Computed values

ordered CsCl<sub>0.75</sub>Br<sub>0.25</sub> [Pm-3m, no. 221], neutral cesium vacancy (VCs) (next to 2 Br and 4 Cl), simulation box of 32 atoms; r²SCAN; mean outward shift of the defect site's first shell of neighbours 0.152 Å; largest shift of a host atom 0.205 Å